Calculated properties

1. scandium platinum boride (Sc₂Pt₆B) (R-3m, no. 166): DFT-r2SCAN resistivity times mean free path along worst axis 31.7 ×10⁻¹⁶ Ω m²
2. intermetallic LaAuAl₆ (P4/mmm, no. 123): DFT-r2SCAN resistivity times mean free path along worst axis 30.9 ×10⁻¹⁶ Ω m²
3. La6PdCu (I4/mmm): DFT-r2SCAN resistivity times mean free path along worst axis 61.3 ×10⁻¹⁶ Ω m²
4. hafnium gold antimonide (Hf₂AuSb₃) (P-4m2, no. 115): DFT-r2SCAN resistivity times mean free path along worst axis 34.2 ×10⁻¹⁶ Ω m²
5. barium palladium zinc arsenide (Ba₂Pd₆ZnAs) (C2/m, no. 12): DFT-r2SCAN resistivity times mean free path along worst axis 62.7 ×10⁻¹⁶ Ω m²
6. intermetallic Mg₂PdCu (P4/mmm, no. 123): DFT-r2SCAN resistivity times mean free path along worst axis 9.27 ×10⁻¹⁶ Ω m²
7. intermetallic Sr₂Ir₃PtSn₄ (P-4m2, no. 115): DFT-r2SCAN resistivity times mean free path along worst axis 45.6 ×10⁻¹⁶ Ω m²
8. intermetallic La₄CuGa₃ (P4/mmm, no. 123): DFT-r2SCAN resistivity times mean free path along worst axis 24.5 ×10⁻¹⁶ Ω m²
9. intermetallic Cr₅RhIr₆ (Immm, no. 71): DFT-r2SCAN resistivity times mean free path along worst axis 15.8 ×10⁻¹⁶ Ω m²
10. intermetallic MgGa₆ (P4/nbm, no. 125): DFT-r2SCAN resistivity times mean free path along worst axis 17.4 ×10⁻¹⁶ Ω m²
11. lanthanum scandium zirconium phosphide (La₂ScZrP₄) (P2/m, no. 10): DFT-r2SCAN resistivity times mean free path along worst axis 26.6 ×10⁻¹⁶ Ω m²
12. intermetallic MnNi₂ (C2/m, no. 12): DFT-r2SCAN resistivity times mean free path along worst axis 13.2 ×10⁻¹⁶ Ω m², spin polarisation of current 62 %